Rh at the Zn position in ordered ZnSe0.25S0.75 in #215 (ordered alloy) was studied in r2SCAN, where its rhodium Bader net charge at a total defect charge of +2 equals 0.59 e, its rhodium Bader net charge at a total defect charge of 0 equals 0.56 e and its rhodium Bader net charge at a total defect charge of -1 equals 0.32 e.